According to BLYP, the V(O)[0] defect in trigonal Ru2CaO6 (P-31m, #162) (27-atom cell) (remark: doubtful) has a net spin moment of the cell of 0.107 μB and a largest spin moment on one atom of 0.583 μB.
According to r²SCAN, the Zr(Hf) defect in tetragonal HfAsP (P4/nmm, #129) (1 in 8) has a lattice constant a of 3.628 Å, a lattice constant c of 7.993 Å and a change in volume per atom of 0.504 %.